crystal & space group & case & theory & minimum optical phonon frequency ω$_{min}$ at the Γ point (imaginary modes negative) [cm^-1] \\
\hline
rhombohedral ordered Hg$_{0.5}$Zn$_{0.5}$S & No. 160 & at 4 GPa & PET-MAD-S 1.6+D3(BJ) (machine-learned potential) & 18.81 \\